{"compound": "Mg at the Σ5 (001) twist grain boundary in fcc Cu", "system": "one solute atom per 0.64 nm²", "method": "PBEsol", "remark": "only its sign in r2SCAN was checked against measurements", "Δ(2γ_int) per solute atom in the Rice-Wang model, solute at its most stable site on either fracture surface (negative = embrittling) [eV]": -0.36}
{"compound": "Nb at the Σ13 (431)[-111] symmetric tilt grain boundary in bcc Mo", "system": "one solute atom per 1.01 nm²", "method": "RPBE", "remark": "only its sign in r2SCAN was checked against measurements", "Δ(2γ_int) per solute atom in the Rice-Wang model, solute at its most stable site on either fracture surface (negative = embrittling) [eV]": 0.13}